the reaction CH3C(N)NH* → CH3C(N)N* + H* on Al/Co-terminated CoAl(110) / optB88-vdW//rev-vdW-DF2 (remark: the same calculation in rev-vdW-DF2 missed its lab check) / reaction barrier measured from the adsorbed reactant 0.96 eV
reaction SiN(CH3)2* → N(CH3)2* + Si* on Si-terminated hexagonal MoSi2(10-11) / optB88-vdW//rev-vdW-DF2 (remark: the same calculation in rev-vdW-DF2 missed its lab check) / reaction barrier measured from the adsorbed reactant 0.84 eV
CH₂CH* dissociation to CH₂C* + H* on the (110) face of the γ phase of TiAl, Al-terminated / r²SCAN+rVV10//rev-vdW-DF2 (remark: the same calculation in rev-vdW-DF2 missed its lab check; the slab's lower magnetic state isn't used) / reaction barrier measured from the adsorbed reactant 0.32 eV
the reaction Al(CH3)(Cp)* → Al(Cp)* + CH3* on Al-terminated Al3Ti(110) / optB88-vdW//rev-vdW-DF2 (remark: the same calculation in rev-vdW-DF2 missed its lab check) / reaction barrier measured from the adsorbed reactant 0.11 eV